Simulation summary

B on the Ge site in quartz-type germanium oxide (M_tot = 2 μ_B at q = +1, M_tot = 1 μ_B at q = 0, metastable state at q = +1) was studied in DD-r2SCAN (remark: the same atoms are lower as another defect), where its offset ΔQ of the potential energy curve minima for charge states +1 and 0 equals 2.96 amu^½ Å and its maximum atomic displacement between charge states +1 and 0 equals 0.23 Å.
The W-Si pair (W_{Hf}–Si_{Hf}) in monoclinic hafnium dioxide in No. 14 (M_tot = 2 μ_B at q = -2, M_tot = 1 μ_B at q = -3, metastable state at q = -2) was studied in DD-r2SCAN (remark: the pair isn't bound at some charges), where its offset ΔQ of the potential energy curve minima for charge states -2 and -3 equals 1.77 amu^½ Å and its maximum atomic displacement between charge states -2 and -3 equals 0.17 Å.
Hf on the Al site in θ-aluminium oxide (on Al bonded to 6 O at 1.93 Å on average, magnetization 0 μB per cell at charge +1 and 1 μB per cell at charge 0) was studied in HISS, where its offset ΔQ of the potential energy curve minima for charge states +1 and 0 equals 2.62 amu^½ Å and its maximum atomic displacement between charge states +1 and 0 equals 0.18 Å.
Within HSE06 hybrid DFT, Ag on Si's site in alpha-quartz SiO2 in P3221 (net spin 2 μB at charge +1 and 1 μB at charge 0) (remark: the same atoms are lower as another defect) is found to have an offset ΔQ of the potential energy curve minima for charge states +1 and 0 of 3.72 amu^½ Å and a maximum atomic displacement between charge states +1 and 0 of 0.27 Å.
Co on the Ti site in rutile titania in No. 136 (total magnetic moment 3 μB for q = +2 and 2 μB for q = +1) was studied in DD-r2SCAN (remark: the same atoms are lower as another defect; one charge is never the lowest (negative U); depends on the cell's size), where its offset ΔQ of the potential energy curve minima for charge states +2 and +1 equals 3.66 amu^½ Å and its maximum atomic displacement between charge states +2 and +1 equals 0.22 Å.
Within HISS, the H-W pair (H_{i}–W_{Hf}) in ordered Hf0.5Zr0.5O2 in No. 7 (M_tot = 2 μ_B at q = +1, M_tot = 1 μ_B at q = 0, metastable state at q = 0) is found to have an offset ΔQ of the potential energy curve minima for charge states +1 and 0 of 3.30 amu^½ Å and a maximum atomic displacement between charge states +1 and 0 of 0.22 Å.
Within HSE06 hybrid DFT, the vacancy-N pair (V_{Ga}–N_{O}) in monoclinic gallia (Ga site with 4 O neighbours at a mean 1.84 Å and O site with 3 Ga neighbours at a mean 1.87 Å, magnetic moment 0 μ_B at q = -2 and 1 μ_B at q = -3) (remark: one charge is never the lowest (negative U); the pair isn't bound at some charges) is found to have an offset ΔQ of the potential energy curve minima for charge states -2 and -3 of 5.24 amu^½ Å and a maximum atomic displacement between charge states -2 and -3 of 0.65 Å.
Within HISS, Co on the Si site in 3C-carborundum (M_tot = 3 μ_B at q = 0, M_tot = 4 μ_B at q = -1, metastable state at q = 0) (remark: the spin is unsure) is found to have an offset ΔQ of the potential energy curve minima for charge states 0 and -1 of 0.78 amu^½ Å and a maximum atomic displacement between charge states 0 and -1 of 0.06 Å.
Within DD-r2SCAN, the Ca-B pair (Ca_{Ga}–B_{Ga}) in gallium(III) nitride (total magnetic moment 1 μB for q = 0 and 0 μB for q = -1) is found to have an offset ΔQ of the potential energy curve minima for charge states 0 and -1 of 2.20 amu^½ Å and a maximum atomic displacement between charge states 0 and -1 of 0.22 Å.
interstitial H near the Si3N4/GaN(1-100) interface (d = 1.3 Å from interface 2 into a-Si3N4, bonding: 1 N (q = +1), 1 Si (q = -1)) was studied in HSE06 hybrid DFT (remark: one site in one model; one charge is only metastable; its depth differs with its charge; this method missed its lab check; includes rebonding), where its total mass-weighted displacement, +1/-1 equals 5.7 amu^½ Å.
The vacancy-P pair (V_{Si}–P_{Si}) in zinc blende Si0.5Ge0.5 (ordered alloy, total magnetic moment 1 μB for q = -2 and 0 μB for q = -3) was studied in r2SCAN meta-GGA (remark: the same atoms are lower as another defect; one charge would lose its carrier to a band), where its offset ΔQ of the potential energy curve minima for charge states -2 and -3 equals 2.28 amu^½ Å and its maximum atomic displacement between charge states -2 and -3 equals 0.12 Å.
Within DD-r2SCAN, the vacancy-B pair (V_{N}–B_{Si}) in β-trisilicon tetranitride (on N bonded to 3 Si at 1.73 Å on average, magnetization 0 μB per cell at charge 0 and 1 μB per cell at charge -1) (remark: one charge is never the lowest (negative U)) is found to have an offset ΔQ of the potential energy curve minima for charge states 0 and -1 of 1.76 amu^½ Å and a maximum atomic displacement between charge states 0 and -1 of 0.22 Å.
Within HSE06 hybrid DFT, Au on the Zn site in zinc(II) oxide (total magnetic moment 1 μB for q = +2 and 0 μB for q = +1) is found to have an offset ΔQ of the potential energy curve minima for charge states +2 and +1 of 2.27 amu^½ Å and a maximum atomic displacement between charge states +2 and +1 of 0.12 Å.
substitutional N on the O site near the interface of SiO2 on the polar faces of Al0.25Ga0.75N (interface 2, Al0.25Ga0.75N (000-1) (N face)/amorphous SiO2, d = 1.2 Å into the SiO2, site bonded to 2 Si atoms) was studied in HSE06 hybrid DFT (remark: one site in one model; a metastable level; includes a wider rearrangement of the stack; not converged with the cell's size; this method missed its lab check; includes rebonding), where its total mass-weighted displacement, +1/0 equals 11.5 amu^½ Å.
O interstitial near the Si(001) interface with Al2O3 (d = 1.9 Å into Si, interface 2, lower Si (001)/Al2O3, q = 0: bonded to 2 Si, q = -2: bonded to 2 Si) was studied in HSE06 hybrid DFT (remark: one site in one model; includes a wider rearrangement of the stack; its rebonding leaves an atom further out short of a bond; not converged with the cell's size; its depth differs with its charge; this method missed its lab check; includes rebonding), where its total mass-weighted displacement, 0/-2 equals 16.4 amu^½ Å.
Within HSE06 hybrid DFT, interstitial O near the interface of SiO2 on 4H-SiC(11-20) (1.4 Å into the 4H-SiC from interface 1, bonded to 2 Si at charge +2, bonded to 3 Si at charge -2) (remark: one site in one model; includes a wider rearrangement of the stack; its rebonding leaves an atom further out short of a bond; the defect moves or rebonds away from this site; this method missed its lab check; includes rebonding) is found to have a total mass-weighted displacement, +1/0 of 9.8 amu^½ Å.
Within DD-r2SCAN, C on La's site in hexagonal La2O3 in P-3m1 (net spin 3 μB at charge +4 and 2 μB at charge +3, in a metastable form at charge +3) (remark: it has rearranged away from the named sites; the same atoms are lower as another defect; the spin is unsure) is found to have an offset ΔQ of the potential energy curve minima for charge states +4 and +3 of 3.72 amu^½ Å and a maximum atomic displacement between charge states +4 and +3 of 0.20 Å.
Within HISS, Co on In's site in bixbyite In2O3 in Ia-3 (on the In site with 6 O neighbours at a mean 2.18 Å, net spin 3 μB at charge +1 and 4 μB at charge 0, in a metastable form at charge +1) is found to have an offset ΔQ of the potential energy curve minima for charge states +1 and 0 of 2.61 amu^½ Å and a maximum atomic displacement between charge states +1 and 0 of 0.22 Å.
N on the S site in zinc blende ZnS in No. 216 (total magnetic moment 1 μB for q = 0 and 0 μB for q = -1) was studied in HSE06 hybrid DFT, where its offset ΔQ of the potential energy curve minima for charge states 0 and -1 equals 6.61 amu^½ Å and its maximum atomic displacement between charge states 0 and -1 equals 0.72 Å.
Within HSE06 hybrid DFT, N-on-O substitutional defect near the amorphous Al2O3/amorphous In3GaZn2O8 heterointerface (distance to interface 1 = 0.2 Å, in a-Al2O3, Al coordination number 3) (remark: one site in one model; a metastable level; this method missed its lab check; includes rebonding) is found to have a total mass-weighted displacement, +1/0 of 10.8 amu^½ Å.
Al on Si's site next to interstitial C in diamond cubic Si in Fd-3m (net spin 1 μB at charge 0 and 0 μB at charge -1, in a metastable form at charge -1) was studied in HISS, where its offset ΔQ of the potential energy curve minima for charge states 0 and -1 equals 0.89 amu^½ Å and its maximum atomic displacement between charge states 0 and -1 equals 0.08 Å.
Within HSE06 hybrid DFT, Ga on Hf's site near the interface of amorphous HfO2 on amorphous InGa3Zn2O8 (1.5 Å into the amorphous HfO2 from interface 2, at a site bonded to 6 O) (remark: one site in one model; involves a charge at which the stack's own anions bond to each other; this method missed its lab check; includes rebonding) is found to have a total mass-weighted displacement, +1/-1 of 9.0 amu^½ Å.
Ti on the W site in 2H-tungsten(IV) selenide (total magnetic moment 0 μB for q = 0 and 1 μB for q = -1) was studied in HSE06 hybrid DFT (remark: the spin is unsure), where its offset ΔQ of the potential energy curve minima for charge states 0 and -1 equals 1.01 amu^½ Å and its maximum atomic displacement between charge states 0 and -1 equals 0.04 Å.
Within HSE06+D3(BJ), a tungsten vacancy close to the a-HfO2/ML-WSe2 interface (3.2 Å from interface 1 on the monolayer WSe2 side, 6-fold Se-coordinated site) (remark: one site in one model; the carrier is trapped on other atoms nearby; not converged with the cell's size; a broken-symmetry spin state; this method missed its lab check; includes rebonding) is found to have a total mass-weighted displacement, -2/-4 of 12.1 amu^½ Å.